- orthorhombic Cs2WSe2S2 in #62: HSE calculated band gap Eg 2.51 eV
- HgGe4Te5 in P3m1: DD-RSH-CAM with spin-orbit coupling calculated band gap Eg 0.62 eV
- triclinic PdS2Cl6 in #2: HSE calculated band gap Eg 2.86 eV
- cubic CdO2 in #205: GGA-PBEsol calculated band gap Eg 1.27 eV
- orthorhombic GaSb in #55: HSE calculated band gap Eg 0.86 eV; vs expt.: GaSb (phase not stated): band gap = 0.68 eV (300 K, thermal band gap)
- orthorhombic YGaH in #63: vdW-DF-cx calculated band gap Eg 0.00 eV
- HgTaHS2 in R3m: r2SCAN+rVV10 calculated band gap Eg 0.64 eV
- monoclinic Mg2SnTa2O9 in #15: HSE calculated band gap Eg 4.09 eV
- tetragonal Cu2AuVSe4 in #111: HSE calculated band gap Eg 1.39 eV
- Gd2Po4O11 in C2/c: HSE calculated band gap Eg 2.80 eV
- monoclinic Rb2BaSnTe4 in #14: r2SCANh calculated band gap Eg 2.15 eV
- rhombohedral LaSn6Ru3IrTe6 in #148: r²SCAN calculated band gap Eg 0.59 eV